Task: estimate the r²SCAN result for Cu3AgGa2Al2Te8 (C2).
Answer: calculated bandgap 0.5 eV

Task: estimate the HSE06 result for a SnGe₃S₂Se₂(112̄0) slab (R3m, rhombohedral) (5.9 Å film).
Answer: calculated bandgap 0.8 eV

Q: What does PBEsol+DMFT give for the Fe-Ir-Al-Sn compound Fe₁₂Ir₂AlSn (P2/m, monoclinic)?
A: The calculated bandgap is 0.0 eV.

Task: estimate the HISS result for a Ca₂Ge₃O₈(110) slab (C2/m, monoclinic) (5.1 Å film).
Answer: calculated bandgap 5.8 eV

Q: What does HSE12s give for the (110) surface plane of V-Cr compound V₅Cr₃ (P4/mmm, tetragonal) (6.1 Å film)?
A: The calculated bandgap is 0.0 eV.

Q: What does HISS give for the (001) surface of Hf3NiGe2 (Pnma) (10.2 Å film)?
A: The calculated bandgap is 0.0 eV.

Q: What does r²SCAN+D3(BJ) give for a 2D slab of HfZrSSe₃ (Cm, monoclinic) (3 layers)?
A: The calculated bandgap is 0.9 eV.

Q: What does optB88-vdW give for the (100) surface plane of La-Zr-Ir compound LaZr₂Ir₂ (I4/mmm, tetragonal) (6.8 Å film)?
A: The calculated bandgap is 0.0 eV.